DFT results

At the DFT-PBE level, ZnTlScO4 (R3m) shows an energy of formation of -1.84 eV per atom.

At the DFT-PBEsol level, ReSTe (P-6m2) (remark: doubtful: it includes the strain energy of another functional's geometry) shows an energy of formation of 0.02 eV per atom.